Computed values

In₂AlGaN₃As (P3m1), m/n superlattice, m = 2, n = 2 by MACE-MPA-0 (machine-learned potential) => mean atomic volume 16.3 Å³ per atom
ScGa₂ (P6/mmm) by r2SCAN => cell length a 4.252 Å, unit-cell edge length c 3.366 Å, mass per unit volume 5.811 g/cc, mean NN distance 2.629 Å, average distance between Sc and its 14 nearest neighbours 3.032 Å
CdHgOTe (I2₁2₁2₁), m/n superlattice, m = 1, n = 1 by PBEsol => enthalpy of formation -0.40 eV per atom
CMo₂ (P3̄m1) by HSE06 (remark: doubtful: it includes the strain energy of another functional's geometry) => enthalpy of formation -0.07 eV per atom [measured: CMo2 (phase not stated): formation enthalpy -10.9 kcal/mol (298 K)]
ZrNbAl (P4/nmm) by PBEsol => calculated band gap 0.00 eV
CaUSi₄ (Pmma), m/n superlattice, m = 2, n = 2 by PET-OMat-S (machine-learned potential) (remark: not the ground state) => arithmetic mean of the Voigt and Reuss shear moduli 35.23 GPa, Young's modulus (Voigt–Reuss–Hill average) 92.56 GPa, polycrystalline Poisson's ratio ν (Hill average) 0.314, isotropic aggregate VP 4.764 km/s, shear sound speed (polycrystalline) 2.483 km/s, ΘD (elastic) 310.5 K
VPdPt4 (C2/m) by PBEsol => mean atomic volume 14.5 Å³ per atom
Sc4Te2SeS (R3m), 2 + 2 superlattice by PET-OMAD-S (machine-learned potential) => enthalpy of formation -1.56 eV per atom